BiScO$_4$ in Cmmm; DFT-r2SCAN; absolute value of eQV_zz/h at the scandium nucleus 14.8 MHz; Sc NQR frequency ν$_{NQR}$ (highest line) 3.16 MHz
CaLa$_3$Rh$_2$Si$_6$ in P6/mmm; DFT-r2SCAN; absolute value of eQV_zz/h at the lanthanum nucleus 35.5 MHz; La NQR frequency ν$_{NQR}$ (highest line) 6.92 MHz; principal EFG component V$_{zz}$ at the Rh site 14.7 ×10²¹ V/m²; asymmetry parameter of the electric field gradient at Rh 0.00; principal EFG component V$_{zz}$ at the Si site -1.49 ×10²¹ V/m²; asymmetry parameter of the electric field gradient at Si 0.48
CoRhIO6 in P-31c; DFT-r2SCAN; absolute value of eQV_zz/h at the oxygen nucleus 9.07 MHz; O NQR frequency ν$_{NQR}$ (highest line) 2.50 MHz
CuAl2O4 in I41/amd; r2SCAN+U; absolute value of eQV_zz/h at the aluminum nucleus 3.24 MHz; Al NQR frequency ν$_{NQR}$ (highest line) 0.860 MHz; principal EFG component V$_{zz}$ at the O site 2.39 ×10²¹ V/m²; asymmetry parameter of the electric field gradient at O 0.64; absolute value of eQV_zz/h at the oxygen nucleus 1.48 MHz; O NQR frequency ν$_{NQR}$ (highest line) 0.416 MHz